When Eu3Ga5 (Cmcm) is calculated with DFT (r2SCAN), the reflectance (λ = 450 nm) is 56 %, the reflectance (λ = 550 nm) is 53 %, the reflectance (λ = 633 nm) is 51 % and the reflectance (λ = 650 nm) is 50 %.
When Br₄GaNp (Imma) is calculated with r²SCAN+rVV10, the magnetic moment is 0.00 μB per atom.
We ran DFT (r2SCAN) on CoFe₂Sn₃ (Cmmm) and found that its unscreened free-carrier plasma energy ħω_p is 5.21 eV, its unscreened plasma energy (minimum over polarisation directions) is 4.78 eV, its lowest plasmon excitation energy is 15.58 eV, its quasi-static Q_LSPR (−ε1/ε2) at 633 nm is 0.38, its αs (opaque sample) is 38 % and its VLT (10 nm film) is 32 %.
We ran r²SCAN+rVV10 on K₄Sb₃ (Cmcm) and found that its DOS at the Fermi level is 0.24 per eV per atom.
We ran DFT (r2SCAN) on Al₈ErMn₄ (I4/mmm) and found that its shear modulus μ is 84.4 GPa, its elastic modulus is 196 GPa, its negative ratio of transverse to axial strain is 0.16, its theoretical density is 5.02 g/cm³, its bulk modulus is 97.2 GPa and its elastic anisotropy (universal index) is 0.10.
We ran DFT (r2SCAN) on AlHfMoTi (P4mm) (remark: metallic, and in good metals electrons carry most of the heat) and found that its bulk/shear modulus ratio is 2.25, its longitudinal wave velocity is 5.16 km/s, its sound velocity vT (shear mode) is 2.72 km/s, its mean sound velocity vm is 3.05 km/s, its Debye temperature is 350 K and its minimum lattice thermal conductivity κ_min is 0.88 W/(m·K).
When Co₄FeMn₃ (P4/mmm) is calculated with DFT (r2SCAN), the principal EFG component Vzz at the Fe site is -0.28 ×10²¹ V/m² and the iron electric field gradient (EFG) asymmetry parameter is 0.00.
When B₃Ir (P6₃/mmc) is calculated with DFT (r2SCAN), the compression modulus is 299 GPa.
When C14H12O4S (Cc) is calculated with r²SCAN+rVV10, the n-type DOS effective mass is 9.9 m₀, the NC (300 K) is 7.8e+20 per cm³, the CB1–CB2 separation is 0.01 eV, the hole eff. mass is 11 m₀, the DOS effective mass m*_DOS (holes) is 10 m₀ and the hole effective density of states (Nv) at 300 K is 8e+20 per cm³.
We ran DFT (r2SCAN) on Au2PdSn (F-43m) and found that its Fermi-level density of states g(EF) in the presence of SOC is 0.41 per eV per atom.
When Rb3K2ReO6 (C2/m) is calculated with DFT (r2SCAN), the energy offset between the first and second valence bands is 0.00 eV.
We ran DFT (r2SCAN) on Nb5Ir4Zn (P4/mmm) (remark: metallic, and in good metals electrons carry most of the heat) and found that its bulk/shear modulus ratio is 2.38, its longitudinal wave velocity is 5.20 km/s, its sound velocity vT (shear mode) is 2.70 km/s, its mean sound velocity vm is 3.02 km/s, its Debye temperature is 358 K and its minimum lattice thermal conductivity κ_min is 0.93 W/(m·K).
When CCa₂Co₂Ge (Immm) is calculated with DFT (r2SCAN), the resistivity × MFP, worst axis is 467 ×10⁻¹⁶ Ω m².
When Ba₂MgMo₄O₂₂Se₄ (P1) is calculated with r²SCAN+U, the hole effective mass at 7° from the a axis is 40 m₀.
We ran DFT (r2SCAN) on Pt₂Rh₇Y₃ (R3̄m) and found that its reflectance (λ = 450 nm) is 59 %, its reflectance (λ = 550 nm) is 63 %, its reflectance (λ = 633 nm) is 66 % and its reflectance (λ = 650 nm) is 66 %.
When CaHfPd₂ (P4/mmm) is calculated with DFT (r2SCAN), the Hf quadrupolar coupling constant CQ (absolute value) is 891 MHz, the highest pure quadrupole resonance frequency of hafnium is 191 MHz, the principal EFG component Vzz at the Pd site is -4.72 ×10²¹ V/m², the palladium electric field gradient (EFG) asymmetry parameter is 0.00, the Pd quadrupolar coupling constant CQ (absolute value) is 75.4 MHz and the highest pure quadrupole resonance frequency of palladium is 22.6 MHz.
We ran DFT (r2SCAN) on BaCuF₅ (Imma) and found that its splitting between the top valence band and the next same-spin band is 0.13 eV.
We ran DFT (r2SCAN) on CdH₄KRb (Cmcm) and found that its average volume per atom is 20.4 Å^3/atom.
We ran hybrid DFT (HSE06) on KLiOsBr6 (P-31c) and found that its calculated min. direct gap is 1.44 eV.
We ran r²SCAN+rVV10 on Ag₂CaCl₈In (P2/m) and found that its In–Cl nearest-neighbor distance is 2.51 Å, its Ag–Cl nearest-neighbor distance is 2.56 Å and its Ca–Cl nearest-neighbor distance is 2.71 Å.
When AgAl₄Zn₅ (C2/m) is calculated with DFT (r2SCAN), the average Ag Bader charge is -0.89 e, the average Zn Bader charge is -0.32 e and the average Al Bader charge is 0.63 e.
When AuInO₂ (P6₃/mmc) is calculated with DFT (r2SCAN), the pressure derivative of the band gap is 10.2 meV/GPa, the calculated bandgap volume deformation potential αV is -1.34 eV, the calculated volume deformation potential of the minimum direct band gap is -3.49 eV and the bulk modulus is 132 GPa.
When Co₄NbRu (F4̄3m) is calculated with DFT (r2SCAN), the small-sphere absorption in water over the 400–700 nm range is 10 μm²/μm³ and the small-sphere absorption in water over the 700–1350 nm range is 3.6 μm²/μm³.
When AuLaMgSn (F4̄3m) is calculated with hybrid DFT (HSE06), the calculated bandgap is 0.00 eV.
When CuIr₂Ni (C2/m) is calculated with DFT (r2SCAN), the magnetic moment is 0.37 μB per atom.
We ran DFT (r2SCAN) on NiRhTa (P6₃/mmc) and found that its DOS at the Fermi level is 0.30 per eV per atom.
When AuBi₅Ca₆ (Cmmm) is calculated with r²SCAN+rVV10, the real part of the dielectric constant at a wavelength of 633 nm is -5.4 and the imaginary part of the relative permittivity at 633 nm is 10.
We ran r²SCAN+rVV10 on Bi₂SrZn₂ (Fmmm) and found that its reflectance (λ = 450 nm) is 57 %, its reflectance (λ = 550 nm) is 55 %, its reflectance (λ = 633 nm) is 51 % and its reflectance (λ = 650 nm) is 51 %.
When Ni₂Y₇Zn (P4/mbm) is calculated with DFT (r2SCAN), the Zn quadrupolar coupling constant CQ (absolute value) is 2.79 MHz and the highest pure quadrupole resonance frequency of zinc is 0.838 MHz.
When Au₇V (Fm3̄m) is calculated with DFT (r2SCAN), the calculated bandgap is 0.00 eV.
We ran r²SCAN+rVV10 on GaS (gallium(II) sulfide) (C2/m) and found that its compression modulus is 31 GPa. As measured, GaS (P63/mmc) has a bulk modulus of 37 GPa.
When B₁₂BaY (Fm3̄m) is calculated with DFT (r2SCAN), the interband contribution to ε2 at 0.5 eV is 25, the interband contribution to ε2 at 0.75 eV is 11, the interband contribution to ε2 at 1 eV is 3.5, the interband contribution to ε2 at 1.25 eV is 1.5, the interband contribution to ε2 at 1.5 eV is 0.89 and the interband contribution to ε2 at 2 eV is 0.91.